Ca2Ni3Zn (P63/mmc) by r²SCAN -> unscreened plasma energy of free electrons 3.00 eV, least unscreened plasma energy over polarisations 2.83 eV, lowest plasmon 11.39 eV, plasmonic quality −ε1/ε2 at 633 nm 0.36, sunlight absorbed by an opaque piece 38 %, daylight through a 10 nm film 30 %
Ni4SrGeP2 (No. 123) by r²SCAN -> unscreened plasma energy of free electrons 4.38 eV, least unscreened plasma energy over polarisations 2.46 eV, lowest plasmon 16.43 eV, plasmonic quality −ε1/ε2 at 633 nm 0.49, sunlight absorbed by an opaque piece 39 %, daylight through a 10 nm film 37 %
ZnAuV4C2 (No. 187) by r²SCAN -> unscreened plasma energy of free electrons 2.92 eV, least unscreened plasma energy over polarisations 2.81 eV, lowest plasmon 12.50 eV, sunlight absorbed by an opaque piece 41 %, daylight through a 10 nm film 17 %, width of hyperbolic range 0.00 eV
ZnRh4Ca2As3 (No. 115) by r²SCAN -> unscreened plasma energy of free electrons 3.68 eV, least unscreened plasma energy over polarisations 3.55 eV, lowest plasmon 15.20 eV, plasmonic quality −ε1/ε2 at 633 nm 0.24, sunlight absorbed by an opaque piece 42 %, daylight through a 10 nm film 30 %
Sc4C5 (No. 55) by r²SCAN -> unscreened plasma energy of free electrons 3.50 eV, least unscreened plasma energy over polarisations 2.90 eV, lowest plasmon 11.19 eV, sunlight absorbed by an opaque piece 58 %, daylight through a 10 nm film 48 %, width of hyperbolic range 0.00 eV
CuPaSi (No. 194) by r²SCAN -> unscreened plasma energy of free electrons 1.44 eV, least unscreened plasma energy over polarisations 1.37 eV, lowest plasmon 15.80 eV, sunlight absorbed by an opaque piece 46 %, daylight through a 10 nm film 23 %, width of hyperbolic range 0.00 eV
RhIrPt2 (R3m) by r²SCAN -> unscreened plasma energy of free electrons 7.60 eV, least unscreened plasma energy over polarisations 6.63 eV, plasmonic quality −ε1/ε2 at 633 nm 0.96, sunlight absorbed by an opaque piece 18 %, daylight through a 10 nm film 12 %, width of hyperbolic range 0.00 eV
CuBa2As3 (No. 69) by r²SCAN+rVV10 -> unscreened plasma energy of free electrons 2.35 eV, least unscreened plasma energy over polarisations 1.29 eV, lowest plasmon 12.24 eV, sunlight absorbed by an opaque piece 59 %, daylight through a 10 nm film 35 %, width of hyperbolic range 0.00 eV
Au9Ag2Pt (No. 123) by r²SCAN -> unscreened plasma energy of free electrons 6.60 eV, plasmonic quality −ε1/ε2 at 633 nm 1.2, sunlight absorbed by an opaque piece 25 %, daylight through a 10 nm film 42 %, width of hyperbolic range 0.00 eV, mean interband ε2 from 800 to 2500 nm 20
Ti2YGe2 (No. 139) by r²SCAN -> unscreened plasma energy of free electrons 3.09 eV, least unscreened plasma energy over polarisations 2.56 eV, lowest plasmon 16.38 eV, sunlight absorbed by an opaque piece 52 %, daylight through a 10 nm film 25 %, width of hyperbolic range 0.00 eV
InTi3B (No. 221) by r²SCAN -> unscreened plasma energy of free electrons 1.51 eV, lowest plasmon 9.43 eV, sunlight absorbed by an opaque piece 49 %, daylight through a 10 nm film 14 %, mean interband ε2 from 800 to 2500 nm 17
Au12Ag3Pt (No. 123) by r²SCAN -> unscreened plasma energy of free electrons 7.04 eV, least unscreened plasma energy over polarisations 6.98 eV, plasmonic quality −ε1/ε2 at 633 nm 1.7, sunlight absorbed by an opaque piece 24 %, daylight through a 10 nm film 46 %, width of hyperbolic range 0.00 eV
HfTa2Si (Cmcm) by r²SCAN -> unscreened plasma energy of free electrons 3.09 eV, least unscreened plasma energy over polarisations 2.79 eV, lowest plasmon 19.45 eV, sunlight absorbed by an opaque piece 44 %, daylight through a 10 nm film 22 %, width of hyperbolic range 0.00 eV
Ga6Ca2Sr (No. 191) by r²SCAN -> unscreened plasma energy of free electrons 3.91 eV, least unscreened plasma energy over polarisations 3.29 eV, lowest plasmon 12.29 eV, sunlight absorbed by an opaque piece 52 %, daylight through a 10 nm film 35 %, width of hyperbolic range 0.00 eV
Zn2Ta (No. 194) by r²SCAN -> unscreened plasma energy of free electrons 2.71 eV, least unscreened plasma energy over polarisations 2.51 eV, lowest plasmon 17.75 eV, plasmonic quality −ε1/ε2 at 633 nm 0.21, sunlight absorbed by an opaque piece 42 %, daylight through a 10 nm film 27 %
RhNiTe4 (No. 12) by r²SCAN+rVV10 -> unscreened plasma energy of free electrons 4.21 eV, least unscreened plasma energy over polarisations 3.34 eV, lowest plasmon 18.62 eV, plasmonic quality −ε1/ε2 at 633 nm 0.24, sunlight absorbed by an opaque piece 39 %, daylight through a 10 nm film 23 %
ZnCuBaP2 (No. 12) by r²SCAN -> unscreened plasma energy of free electrons 2.57 eV, least unscreened plasma energy over polarisations 0.94 eV, lowest plasmon 12.83 eV, sunlight absorbed by an opaque piece 66 %, daylight through a 10 nm film 52 %, width of hyperbolic range 0.42 eV
BiAuPd6Ba2 (No. 148) by r²SCAN -> unscreened plasma energy of free electrons 1.74 eV, least unscreened plasma energy over polarisations 1.42 eV, plasmonic quality −ε1/ε2 at 633 nm 0.04, sunlight absorbed by an opaque piece 45 %, daylight through a 10 nm film 32 %, width of hyperbolic range 0.00 eV
In5NiMg8 (No. 82) by r²SCAN -> unscreened plasma energy of free electrons 4.04 eV, least unscreened plasma energy over polarisations 3.68 eV, lowest plasmon 11.27 eV, plasmonic quality −ε1/ε2 at 633 nm 1.3, sunlight absorbed by an opaque piece 18 %, daylight through a 10 nm film 17 %
Ru5TaZr4 (No. 123) by r²SCAN -> unscreened plasma energy of free electrons 4.17 eV, least unscreened plasma energy over polarisations 3.66 eV, lowest plasmon 12.01 eV, sunlight absorbed by an opaque piece 44 %, daylight through a 10 nm film 20 %, width of hyperbolic range 0.00 eV
PtIr2RhLa6 (No. 146) by r²SCAN -> unscreened plasma energy of free electrons 2.37 eV, lowest plasmon 10.67 eV, sunlight absorbed by an opaque piece 48 %, daylight through a 10 nm film 31 %, width of hyperbolic range 0.00 eV, mean interband ε2 from 800 to 2500 nm 32
Cu3Sb2 (No. 72) by r²SCAN -> unscreened plasma energy of free electrons 6.55 eV, least unscreened plasma energy over polarisations 5.84 eV, lowest plasmon 15.50 eV, plasmonic quality −ε1/ε2 at 633 nm 0.71, sunlight absorbed by an opaque piece 28 %, daylight through a 10 nm film 30 %
HgPd5Se (No. 123) by r²SCAN -> unscreened plasma energy of free electrons 2.96 eV, least unscreened plasma energy over polarisations 2.87 eV, plasmonic quality −ε1/ε2 at 633 nm 0.29, sunlight absorbed by an opaque piece 37 %, daylight through a 10 nm film 23 %, width of hyperbolic range 0.00 eV
Sc5Cu2 (C2/c) by r²SCAN -> unscreened plasma energy of free electrons 1.50 eV, least unscreened plasma energy over polarisations 1.10 eV, lowest plasmon 12.86 eV, plasmonic quality −ε1/ε2 at 633 nm 0.11, sunlight absorbed by an opaque piece 45 %, daylight through a 10 nm film 27 %
AlGa4Ni5 (No. 123) by r²SCAN -> unscreened plasma energy of free electrons 7.07 eV, least unscreened plasma energy over polarisations 6.80 eV, lowest plasmon 17.83 eV, sunlight absorbed by an opaque piece 39 %, daylight through a 10 nm film 36 %, width of hyperbolic range 0.00 eV
Pd3ZnB (Cc) by r²SCAN -> unscreened plasma energy of free electrons 4.24 eV, least unscreened plasma energy over polarisations 3.74 eV, plasmonic quality −ε1/ε2 at 633 nm 0.05, sunlight absorbed by an opaque piece 43 %, daylight through a 10 nm film 30 %, width of hyperbolic range 0.00 eV
Ga5Cu6Sr3 (No. 71) by r²SCAN -> unscreened plasma energy of free electrons 4.31 eV, least unscreened plasma energy over polarisations 3.80 eV, lowest plasmon 12.15 eV, plasmonic quality −ε1/ε2 at 633 nm 0.58, sunlight absorbed by an opaque piece 34 %, daylight through a 10 nm film 34 %
Ir6CaSi4 (No. 187) by r²SCAN -> unscreened plasma energy of free electrons 3.43 eV, least unscreened plasma energy over polarisations 3.36 eV, lowest plasmon 22.00 eV, sunlight absorbed by an opaque piece 48 %, daylight through a 10 nm film 24 %, width of hyperbolic range 0.00 eV
ZnPdCa (No. 62) by r²SCAN -> unscreened plasma energy of free electrons 4.91 eV, least unscreened plasma energy over polarisations 4.45 eV, lowest plasmon 6.81 eV, plasmonic quality −ε1/ε2 at 633 nm 0.54, sunlight absorbed by an opaque piece 34 %, daylight through a 10 nm film 31 %
Cu2Zr2GeSiAs2 (No. 115) by r²SCAN -> unscreened plasma energy of free electrons 3.20 eV, least unscreened plasma energy over polarisations 1.93 eV, lowest plasmon 18.10 eV, sunlight absorbed by an opaque piece 49 %, daylight through a 10 nm film 23 %, width of hyperbolic range 0.00 eV
Ca3MgGa2 (P4/mmm) by r²SCAN -> unscreened plasma energy of free electrons 5.16 eV, least unscreened plasma energy over polarisations 4.68 eV, lowest plasmon 11.01 eV, plasmonic quality −ε1/ε2 at 633 nm 0.73, sunlight absorbed by an opaque piece 30 %, daylight through a 10 nm film 37 %
GaAu3 (No. 63) by r²SCAN -> unscreened plasma energy of free electrons 6.48 eV, least unscreened plasma energy over polarisations 6.06 eV, plasmonic quality −ε1/ε2 at 633 nm 0.92, sunlight absorbed by an opaque piece 25 %, daylight through a 10 nm film 22 %, width of hyperbolic range 0.00 eV